* Zr2HfO6 [I4/mmm], cell parameters taken from Zr2TiO6: DFT-r2SCAN avg. NN distance r_NN 2.163 Å, average of the 8 shortest interatomic distances from the Hf site 2.158 Å